First-principles data

One impact of a neutral 25 eV Cl atom on bare W(110) slab (incident along the normal, on a line that passes 0.87 Å from W at the top and 0.84 Å from W 2.1 Å below the top, slab at 0 K, at the moment of the greatest force on the projectile) was studied in RPBE on r²SCAN geometries (remark: not checked against measurements; one trajectory, not a mean), where its E<sub>pot</sub> relative to the resting slab plus the isolated projectile equals 14.22 eV.

Within r²SCAN on an unrelaxed geometry taken from a crystal, gaseous Nb(C7H7)(C5H4Me) (C7H7 has SMILES C1=CC=C[CH-]C=C1) (from the crystal with space group P21/c, 4 formula units per primitive cell, hypothetical packing copied from the Ta analogue) is found to have an energy of the S = 3/2 state relative to the S = 1/2 state of 296 kJ/mol.

Within HSE06-D3//r²SCAN+rVV10, SiH3(NEt2) adsorbed on α-cristobalite SiO2(101) with 4.9 single silanols per nm² (coverage 0.61 per nm², intact) (remark: the same calculation in r2SCAN+rVV10 missed its lab check) is found to have an adsorption energy, negative when adsorption is favourable of -0.89 eV.

Within r²SCAN+rVV10, a surface Mo atom (bonded to 10 Mo, and to Cl and Ta of the adsorbate; 0.1 Å above the adsorbate-free surface's top heavy atom; one of 2 alike) beside the adsorbed product of the step TaCl5 → TaCl4* + Cl* on clean (110) surface of molybdenum (coverage 0.89 per nm²) (remark: the product may have lower forms) is found to have a shortest Mo–Mo bond length of 2.65 Å, an upper end of the Mo–Mo bond-length range of 3.18 Å, a distance from surface Mo to the bonded Cl atom of the adsorbate of 2.58 Å and a distance from surface Mo to the bonded Ta atom of the adsorbate of 3.22 Å.

The reaction O-H* + HfCl4 → O-HfCl3* + HCl at a full inhibitor layer of acetic acid (bound by AcOH + OH* → C2H3O2* + H2O; 3.9 per nm²), less one molecule per cell, on a-Ta<sub>2</sub>O<sub>5</sub> (4.7 OH/nm²) (1.27 nm² cell, gas at 10 Pa) was studied in transition-state theory on optB88-vdW//r²SCAN+rVV10 (remark: not checked against measurements; one patch of a glass that a learned potential made; other bonds change too; the slab has a lower form; with estimated vibrations), where its base-10 logarithm of the reverse rate coefficient in s⁻¹ at 250 °C equals 9.8, its Arrhenius activation energy of the gaseous product's desorption step, 250 °C equals 0.44 eV and its common logarithm of k<sub>des</sub> in s⁻¹ for the volatile product at 250 °C equals 11.2.

Within r²SCAN + Boltzmann transport with a constant mean free path, La4C2Cl5 (Immm) (r2SCAN structure, axes a < b < c) (remark: not checked against measurements; without dispersion, so weakly bound layers or chains may lie too far apart) is found to have a transverse orbital magnetoresistance ratio averaged over three axes for field times mean free path of 100 T nm of 0.88 %, a transverse orbital magnetoresistance ratio averaged over three axes for field times mean free path of 1000 T nm of 52 %, a longitudinal orbital MR (three-axis average, field × mean free path = 100 T nm) of 0.40 % and a longitudinal orbital MR (three-axis average, field × mean free path = 1000 T nm) of 8.0 %.

the N_O defect in a-In-Ga-Zn-O with a cation ratio of In:Ga:Zn = 1:2:1 (at an O site originally bonded to Zn at 1.93 Å, Zn at 1.94 Å, Zn at 2.01 Å, Ga at 2.02 Å) was studied in r2SCAN (remark: a learned potential made the glass; not checked against measurements, and a related check on crystals missed; a single hole may be bound too weakly; one site in one model), where its effective Hubbard correlation energy U of the defect equals 0.49 eV.

Within r²SCAN+rVV10, antipolar orthorhombic (Pbca) ZrO2 with Ce on 6.25% of the cation sites (clamped to the polar phase's (001) plane at -1% biaxial strain, in its own lowest orientation, one quasi-random Zr30Ce2O64 cell) is found to have a mean Bader charge on Ce atoms of 2.41 e, a mean Bader charge on Zr atoms of 2.69 e and a mean Bader charge on O atoms of -1.34 e.

Within ωB97M-V//ωB97X-D3(BJ), the splitting of a free CF<sub>3</sub>OH molecule into neutral CF<sub>3</sub>O and H fragments (parent molecule: trifluoromethanol) (remark: not checked against measurements) is found to have a bond dissociation energy at 0 K of 5.00 eV.

Within RPBE on rescaled rev-vdW-DF2 geometries, a substitutional B impurity at a lattice site 0.7 Å beneath the (10-10) surface of Ru (remark: the same calculation in rev-vdW-DF2 missed its lab check on pure metals) is found to have a substitutional impurity formation energy (μ_B set by gaseous BH<sub>3</sub> minus 3/2 H<sub>2</sub>, μ_Ru by bulk solid Ru) of -0.05 eV and a ΔE<sub>seg</sub> (this site minus the equivalent site at 4.6 Å depth) of -1.14 eV.

A vacancy of Hf next to a vacancy of O in monoclinic HfO2 (P21/c) (charge -3, spin 1/2, on the O site with 3 Hf at a mean 2.08 Å, about C1 symmetry, nucleus: O with 3 Hf at 2.05 to 2.11 Å, 2.11 Å from the atom with the most spin) was studied in r²SCAN on HSE06 geometries (remark: in a test radical the isotropic part was over 25% off the all-electron value), where its ¹⁷O A<sub>iso</sub> equals -11.6 MHz and its electron–nuclear dipolar coupling constant T for ¹⁷O (A∥ = A<sub>iso</sub> + 2T) equals -3.95 MHz.

Within r²SCAN+rVV10, oxygen-doped wurtzite AlN (12.5% of the anion sites) with 4.17% compensating cation vacancies (stress-free, Al46N42O6 cell) is found to have a ρ of 3.225 g/cm^3, an effective polar phonon wavenumber perpendicular to c of 675 cm⁻¹ and an effective frequency of polar phonons polarised along c of 568 cm⁻¹.

An In atom (bonded to 4 O at 2.03 to 2.18 Å) in amorphous In-Zn oxide (In:Zn = 2:1) (defect-free, quenched sample 1) was studied in HSE06 on r²SCAN geometries (remark: such values missed their lab check, which had only other elements; a learned potential made the glass), where its QCC C_Q for In-115 equals -304 MHz.

Within PBEsol, polar orthorhombic (Pca21) HfO2 with In on 6.25% of the cation sites and compensating vacancies on 1.56% of the O sites ((111) film at +2% biaxial strain, one quasi-random Hf30In2O63 cell) (remark: not checked against measurements) is found to have a cell length a of 5.284 Å, a cell parameter b of 5.069 Å and a cell parameter c of 5.086 Å.

Within optB88-vdW//r²SCAN+rVV10, the reaction BuPO3H2 → O2P(OH)Bu* + H* (by O-H scission, with the H going to the surface's N; BuPO3H2 = butylphosphonic acid) on bare TiN(100) (1.16 nm² cell) (remark: not checked against measurements) is found to have a final-state energy with products adsorbed, relative to reactants at infinite separation of -2.50 eV.

Within PBE0-D3(BJ) on r²SCAN+rVV10 geometries, the reaction Si-N + NH3 → Si-NH2 + H-N of one molecule with one Si-N bond in vitreous Hf<sub>2</sub>Si<sub>2</sub>O<sub>5</sub>N<sub>2</sub> (at one 1.78 Å bond picked for a low transition state, with the attacked Si bonded to 2 O and 2 N, and the leaving N to 1 Si and 3 Hf at angles of 98°, 112° and 136° to the bond) (remark: a learned potential made the glass; the highest of 2 saddles; a higher saddle may lie on the way) is found to have a calculated transition-state band gap at Γ of 5.00 eV.

Within PBEsol ΔSCF on r²SCAN geometries, a N substitutional neighboring interstitial F in diamond-cubic Ge (at the measured lattice, charge 0, atom: F with 1 Ge at 1.80 Å, part of the defect) (remark: such values missed their lab check, which had only other elements; one k-point can split like atoms by about 0.3 eV) is found to have a F 1s core-level binding energy shift relative to interstitial F in charge state -1 of 1.96 eV.

An O atom (bonded to 1 In and 2 Ga; 3.21 Å from the defect) at an O vacancy (charge +2; the missing O was bonded to 1 In and 2 Ga; nearest metals Ga at 2.0 Å, In at 2.4 Å, Ga at 2.5 Å, Ga at 3.4 Å and Ga at 3.7 Å) in a-InGaO (In:Ga = 1:5) was studied in r2SCAN (remark: such values missed their lab check; a learned potential made the glass; the structure isn't a minimum in HSE06; includes a lasting rearrangement of the glass), where its ¹⁷O QCC (C_Q) equals 3.30 MHz and its EFG tensor asymmetry equals 0.54.

Within r2SCAN, Mg at the Σ5 (210)[001] symmetric tilt grain boundary of Cu (fcc) (substituting for Cu, 3.5 solute atoms per nm²) is found to have a shortest magnesium-copper distance of 2.68 Å, a Mg solute Bader net charge of 1.58 e and a grain boundary expansion relative to the clean boundary, measured along the boundary normal of 0.23 Å.

Within r²SCAN + spin-orbit coupling + Boltzmann transport with a constant relaxation time, B2 LaMg (Pm-3m) (r2SCAN structure) (remark: the same calculation in r2SCAN missed its lab check on Hall coefficients for a constant mean free path) is found to have an ordinary low-field Hall coefficient R<sub>H</sub> at 295 K (negative for electrons) of -1.84 ×10⁻¹⁰ m³/C.

Within LDA, wurtzite-type GaN with lutetium substituted on 8.33% of the cation sites ((0001) film at -2% biaxial strain, one quasi-random Ga44Lu4N48 cell) (remark: not checked against measurements) is found to have a √(C<sub>33</sub>^D/ρ) of 7.56 km/s.

An O atom (bonded to 1 Ga and 3 Zn; 2.72 Å from the defect) at an O vacancy holding one H (charge -1; as H on metal; the missing O was bonded to 2 In and 2 Zn; nearest metals In at 2.1 Å, Zn at 2.2 Å, Zn at 2.3 Å, In at 2.4 Å and In at 2.8 Å) in amorphous In-Ga-Zn oxide (In:Ga:Zn = 4:2:3) was studied in r2SCAN (remark: such values missed their lab check; a learned potential made the glass; it may ionize in a larger cell; metals trap two of the electrons, and in HSE06 such forms are almost never as stable as charge +1), where its ¹⁷O QCC (C_Q) equals -1.62 MHz and its EFG tensor asymmetry equals 0.74.

Within DD-RSH-CAM, a substitutional Co impurity at the Al site in ordered In<sub>0.75</sub>Al<sub>0.25</sub>As (P-43m) (an ordered alloy) (remark: this charge state isn't settled) is found to have a closest cobalt–arsenic distance, charge state -1 of 2.51 Å and an off-centre displacement of the Co atom at charge -1 of 0.00 Å.

wurtzite Al0.75Sc0.25N with Y on 4.17% of the cation sites (stress-free, one quasi-random Al34Sc12Y2N48 cell) was studied in HSE06 (remark: not checked against measurements), where its cell length a equals 3.251 Å and its cell parameter c equals 5.021 Å.

Within rev-vdW-DF2, Sb6 cluster adsorbed on graphene (lowest form found, unreacted with the surface) (remark: the same calculation in r2SCAN+rVV10 missed its lab check) is found to have an energy per atom to break the cluster up completely into isolated adatoms on the surface of 2.31 eV, an energy cost of splitting off one atom as an isolated adatom of 2.84 eV, an average energy per atom needed to remove all atoms of the cluster from the surface to vacuum as free atoms of 2.49 eV, a fragmentation energy into adsorbed clusters of 4 and 2 atoms of 1.12 eV and a fragmentation energy into adsorbed clusters of 3 and 3 atoms of 2.62 eV.

gaseous TaO(OH)3⁻ (doublet, anion of: trihydroxooxotantalum) was studied in ωB97X-D3(BJ) (remark: the ion is at best metastable), where its charge on the Ta atom from Hirshfeld population analysis (HPA) equals 0.45 e, its partial charge (Hirshfeld) of the lone O on central Ta equals -0.55 e, its Hirshfeld (stockholder) charge on each hydroxo group equals -0.29 e, its Hirshfeld atomic spin population of tantalum equals 0.81, its spin population (Hirshfeld) of the terminal oxygen attached to the central tantalum equals 0.03 and its spin population on each coordinated hydroxide from Hirshfeld analysis equals 0.06.

the aqueous conversion of [CaF(OH)(H2O)6] (distorted square antiprismatic, singlet) to [CaF(OH)(H2O)4] (octahedral, singlet) (balanced by liquid water) was studied in LC-ωPBE-D3(BJ)/SMD//B3LYP-D4 with no outer waters (remark: not checked against measurements), where its ΔG° at 25 °C equals -19.2 kJ mol⁻¹.

a bilayer of α-In2Se3 (fourfold side up) on α-In2Se3 (fourfold side down) midway between AbBcA BaCcB and AbBcA CbAaC stacking (sites lettered from the bottom, anions in capitals, in an applied vertical field D/ε0, positive upward, atoms held fixed) was studied in LDA (remark: not checked against measurements), where its energy relative to AbBcA BaCcB stacking at 2 V/nm equals 25.56 meV per unit cell.

Randomly placed interstitial O atoms in CuAl2 (I4/mcm) (6.2 per 100 lattice sites, atoms at rest, averaged over directions) was studied in PBEsol + Kubo-Greenwood (remark: not checked against measurements), where its ρ<sub>0</sub> equals 40.3 micro-ohm cm and its concentration-normalised residual resistivity of the defects equals 6.5 μΩ cm per % of sites.

the gas-phase reaction Mo(iBu)Cl5 → MoCl5 + iBu was studied in a collision-limit estimate on CCSD(T)//PBE0-D3(BJ) (remark: not checked against measurements), where its upper-bound log10 k(p→∞) at 200 °C, with k in s⁻¹ equals 11.3 and its upper-bound log10 k(p→∞) at 300 °C, with k in s⁻¹ equals 12.9.

Within r²SCAN ΔSCF on r²SCAN+rVV10 geometries, a C atom (bonded to 3 H and Al; one of 2 alike) of intact adsorbed AlMe2(OiPr) on a-InGaZnO<sub>4</sub> (6.9 OH/nm²) (coverage 0.86 per nm²) (remark: not checked against measurements; one small patch, and a learned potential made the glass; the surface is metastable, as it has a lower form; a bond of the surface opens) is found to have a ΔE<sub>B</sub>(C 1s) relative to gaseous Me2AlOiPr (reference C bound to 3 H and Al) of -1.48 eV, an initial-state part of the C 1s shift (relative to C bonded to 3 H and Al in gaseous AlMe2(OiPr)) of -0.52 eV and a final-state (screening) part of the C 1s shift (relative to C bonded to 3 H and Al in gaseous AlMe2(OiPr)) of -0.96 eV.

Within PBEsol + Boltzmann transport with a constant mean free path, Nb<sub>3</sub>B<sub>4</sub> (Immm) (r2SCAN structure, axes a < b < c) (remark: the same calculation in r2SCAN missed its lab check) is found to have a n<sub>H</sub>(295 K) from the magnitude of the mean Hall coefficient of 4.74 ×10²² cm⁻³ and a Hall mobility per nanometre of carrier mean free path (T = 295 K) of 1.27 cm²/(V s).